- Pd14BiPbAs4 (space group No. 65): MACE-MPA-0 (machine-learned potential) transverse speed of sound in a polycrystal 1.743 km/s, elastic Debye temperature 225.8 K